Calculated properties

Calculations on a two-dimensional structure of ZrTeHI [R3m] (layer count 2) with LDA yield a cleavage energy of 0.29 J/m².

Calculations on a two-dimensional structure of TlCaTeI [R3m] (layer count 2) with r2SCAN+rVV10 yield a cleavage energy of 0.46 J/m².